First-principles data

* Ba3Ca2Si2N6 [C2/c], Al on Si's site, in the growth that favours it most: r2SCAN with HSE06 band edges formation energy ΔEf with the Fermi level at the center of the bandgap 0.33 eV
* C5H5CoN5O3 (010) surface [P-1], outermost layer N, subsurface H: r2SCAN+rVV10 directionally averaged tensile surface stress 0.2 N/m
* CaZr(AsO4)2 [I-4m2], (100) surface, ending in O over O and CaZrAs2O4, from the bulk band edges: r2SCAN E_vac − E_CBM 3.70 eV
* Ba4TiN4 [P-1], Ba vacancy, site 2i at 0.25 0.73 0.46: HSE06 (-2/+1) CTL above the VBM 0.16 eV, (-2/+1) CTL below the CBM 1.51 eV